Simulation summary

Q: What does HSE06 hybrid DFT give for the (0 1 0) face of monoclinic In3BAs2Sb2 [#8] (6.3 Å film)?
A: The electron affinity (EA) is 4.5 eV.

Task: estimate the r2SCAN meta-GGA result for the (1 1 0) face of tetragonal Pb4CdS5 [#79] (6.5 Å film).
Answer: electron affinity (EA) 2.8 eV

Task: estimate the HISS result for the (010) surface of TaW3 [Immm] (4.5 Å film).
Answer: calculated bandgap 0.0 eV

Q: What does sX-LDA give for the (0 0 1) face of cubic ZrB12 [#225] (7.4 Å film) (remark: doubtful: it includes the strain energy of another functional's geometry)?
A: The E_surf is 4.3 J/m².

Task: estimate the r2SCAN+D3(BJ)-ATM result for Mg substituting for Na in NaLa2RuO6 [P21/c] (1 in 4) (remark: not the ground state).
Answer: total spin magnetic moment of the cell 11 μB and largest local spin magnetic moment μ_spin 1.711 μB

Q: What does HSEsol give for the (100) surface of HfSbTe [Immm] (3.8 Å film)?
A: The calculated bandgap is 0.6 eV.

Q: What does DSH give for LaFeAl2O6 [R3] (remark: not the ground state)?
A: The calculated largest energy gap near the Fermi level is 5.682 eV, the calculated electronic gap between occupied and empty levels is 5.682 eV and the largest local spin magnetic moment μ_spin is 4.374 μB.

Task: estimate the DFT (PBEsol) result for the (1 1 0) face of monoclinic Ti6Ni2N [#12] (11.4 Å film).
Answer: vacuum work function 3.5 eV

Q: What does HSE06 hybrid DFT give for the (1 0 0) face of tetragonal NbVO5 [#129] (13.5 Å film)?
A: The electron affinity (EA) is 5.2 eV.

Task: estimate the B1WC result for a Re-for-In substitution in 3R-AgInO2 (1 in 7) (remark: doubtful: the moment doesn't fit the electron count, so bands are partly filled on this k-mesh).
Answer: calculated largest energy gap near the Fermi level 0.552 eV, calculated electronic gap between occupied and empty levels 0.000 eV, total spin magnetic moment of the cell 2.749 μB and largest local spin magnetic moment μ_spin 2.424 μB
When undoped AgInO2 (R-3m) is measured, the band gap is 2.0 eV.

Q: What does DFT-LDA give for the (110) surface of Si [C2/m] (10.8 Å film, hydrogen-capped) (remark: doubtful: it includes the strain energy of another functional's geometry)?
A: The surface energy γ relative to the bulk crystal and gas-phase H2 is -0.022 J/m².

Task: estimate the PET-OMAD-S (machine-learned potential) result for orthorhombic Ca2Pd2Cu [#71].
Answer: V/N 20 Å^3/atom

Task: estimate the r2SCAN meta-GGA result for tetragonal Cr2Fe5 [#139].
Answer: V/N 12 Å^3/atom

Task: estimate the MS-B86bl result for a Ca-for-Mg substitution (site 2 of 2) in orthorhombic Mg3Zn4O7 [#44] (1 in 6) (remark: doubtful: it includes the strain energy of another functional's geometry).
Answer: energy of substitution 0.1 eV

Task: estimate the PBEsol+DMFT result for orthorhombic Mn5B3 [#69].
Answer: highest long-lived on-site d-electron moment in the paramagnetic (PM) phase 1.126 μB and instantaneous d-shell moment (maximum over sites) 2.242 μB

Task: estimate the DFT (PBEsol) result for Ti3Pt3Ge2Si [P-62m].
Answer: V/N 15 Å^3/atom